Computed values

InAl₃C₃ [P6̄m2], N atom occupying a C lattice site (5-fold site), x_N = 16.7% by DFT (LDA) -> mean density of states in a window of roughly ±0.4 eV centred on EF 0.209 states/eV per atom